DFT results

titanium niobium molybdenum carbide Ti2NbMoC4 in R-3m | LDA (remark: doubtful: it includes the strain energy of another functional's geometry) | formation enthalpy: -0.70 eV/atom
intermetallic HfPdAgAl in F-43m, (110) facet, 13.6 Å film | r2SCAN | density of states N(E) averaged over approximately EF ± 0.2 eV: 0.522 states/eV per atom
francium palladium arsenide Fr2PdAs in Amm2 | r2SCAN | cell length a: 7.107 Å | cell length b: 11.47 Å | lattice constant c: 7.619 Å | density: 6.709 g cm⁻³ | average nearest-neighbor distance: 3.029 Å | mean interatomic distance between arsenic and its 2 nearest neighbouring atoms: 2.392 Å
Al3As2Sb in Pmn21, (100) facet, 12.4 Å film | rVV10 | ionization potential (IP): 5.23 eV
magnesium vanadium oxide MgV2O4 in Imma, Se_{O} defect (next to 2 Mg and 2 V), 1 in 16 | AM05 | density of states N(E) averaged over approximately EF ± 0.4 eV: 0.497 states/eV per atom | spin polarization near the Fermi level: 94.44 % | net spin magnetisation per cell: 16 μB | max. atomic spin moment ms: 2.050 μB
stannite copper cadmium tin sulfide, Si_{Cu} defect, 1 in 8 | LDA (remark: doubtful: it includes the strain energy of another functional's geometry) | substitution energy: 2.11 eV
ordered OsSi0.25Ge0.75 in R3 | PBEsol | photon energy at which the absorption coefficient reaches 10 μm⁻¹: 0.864 eV | R(589 nm): 50.04 % | real part of the complex refractive index at 589 nm: 4.685 | extinction coefficient at 589 nm: 2.278 | real part of the complex refractive index at 193 nm: 2.862 | extinction coefficient at 193 nm: 2.987
intermetallic SrPtIn in P-62m, (10-10) facet, 6.6 Å film | SOGGA | vacuum work function: 2.65 eV